crystal  system  functional  remark  result
hydroxylated α-cristobalite SiO<sub>2</sub>(101) (single silanols, 4.9 OH/nm²)  reaction Mg-O-H* + Zr(NMe2)4 → Mg-O-Zr(NMe2)3* + HNMe2 (next cycle's ligand exchange; following O-H* + MgCp2 → O-Mg(C5H5)* + CpH and then O-Mg(C5H5)* + H2O → O-Mg(OH)* + CpH; the grafted Mg is bonded to two O and one OH of the surface), computational cell spanning 1.63 nm^2  HSE06-D3(BJ)//r²SCAN+rVV10 with a ωB97M-V cluster correction  not checked against measurements; includes a rearrangement of the surface; the starting surface has a lower form  reactant adsorption energy (negative if bound) -2.08 eV
NH<sub>2</sub>/H-terminated AlN(10-10) (one NH<sub>2</sub> per surface Al, one H per surface N)  reaction N-AlMe2* + H → N-AlMe(CH2)* + H2 (hydrogen abstraction by a radical; following N-H* + AlMe3 → N-AlMe2* + CH4; the grafted Al is bonded to one N and one NH2 of the surface), computational cell spanning 0.93 nm^2  rev-vdW-DF2//r²SCAN+rVV10  not checked against measurements  reactant adsorption energy (negative if bound) -0.33 eV
clean germanium (111) surface with a 2×2 array of adatoms  reaction AsH2C(CH3)3(g) → AsHC(CH3)3* + H* (dissociative adsorption; AsHC(CH3)3 goes to the Ge rest atom and H to the Ge adatom) at an adatom and the nearest rest atom (bare Ge and bare Ge), 1.66 nm² simulation cell  rev-vdW-DF2//r²SCAN+rVV10  not checked against measurements  adsorption energy before reaction (negative if bound) -0.34 eV; energy of reaction, from isolated reactants to product -0.90 eV
Si(110), with one H on each top Si atom  etch step (*Si)(*SiH)2Si• + C2F6(g) → (*Si)(*SiH)2SiF + CF3(CF2)(g) (the dangling bond taking F from C2F6), 1.25 nm² cell  rev-vdW-DF2//r²SCAN+rVV10  not checked against measurements  reactant adsorption energy (negative if bound) -0.17 eV; E<sub>rxn</sub> (non-interacting products minus non-interacting reactants) -0.42 eV; energy of the adsorbed products relative to the separated reactants -0.64 eV; desorption energy E<sub>des</sub> of the volatile product 0.22 eV
hydroxylated m-HfO<sub>2</sub>(-111) (2.3 terminal OH, 2.3 bridging OH and 2.3 H<sub>2</sub>O nm⁻²)  reaction O-H* + Hf(NEtMe)4 → O-Hf(NEtMe)3* + HNEtMe (first ligand exchange), computational cell spanning 1.31 nm^2  rev-vdW-DF2//r²SCAN+rVV10  not checked against measurements; includes a rearrangement of the surface; other bonds change too  reactant adsorption energy (negative if bound) -1.23 eV
clean (11-20)-oriented GaN surface  reaction C3H8(g) → CH(CH3)2* + H* (dissociative adsorption; CH(CH3)2 goes to the Ga atom and H to the N atom) at two bonded surface atoms (bare Ga and bare N), computational cell spanning 1.14 nm^2  rev-vdW-DF2//r²SCAN+rVV10  not checked against measurements  reactant adsorption energy (negative if bound) -0.41 eV; reaction energy ΔE<sub>r</sub> with respect to the isolated reactants -0.75 eV
(2×2) reconstruction of clean InP(111)A  reaction Sb(CH3)3(g) → Sb(CH3)2* + CH3* (dissociative adsorption; Sb(CH3)2 goes to the P atom and CH3 to the In atom) at two bonded surface atoms (bare In and bare P), 1.80 nm² simulation cell  rev-vdW-DF2//r²SCAN+rVV10  not checked against measurements  adsorption energy before reaction (negative if bound) -0.61 eV; energy of reaction, from isolated reactants to product 0.03 eV; best-site reaction energy, separated reactants to product (best of the sites found) -0.56 eV
β-Si<sub>3</sub>N<sub>4</sub>(0001) terminated with 6.0 NH<sub>2</sub> and 6.0 NH groups per nm²  reaction N-H* + Cu(dmap)2 → N-Cu(dmap)* + Hdmap (first ligand exchange; dmap = 1-dimethylamino-2-propoxo), 1.50 nm² simulation cell  rev-vdW-DF2//r²SCAN+rVV10  not checked against measurements  adsorption energy before reaction (negative if bound) -0.77 eV; reaction energy with both reactants and products at infinite separation 0.42 eV; reaction energy at the most stable site found, from separated reactants to separated products 0.09 eV; reaction energy ΔE, separated reactants → adsorbed products (before desorption) 0.15 eV; desorption energy E<sub>des</sub> (gaseous product) 0.27 eV
unpassivated GaAs(110) surface  reaction H2 → H* + H* (dissociative adsorption), 1.35 nm² simulation cell  r²SCAN+rVV10  not checked against measurements  adsorption energy before reaction (negative if bound) -0.08 eV; energy of reaction, from isolated reactants to product 0.38 eV; best-site reaction energy, separated reactants to product (best of the sites found) -0.17 eV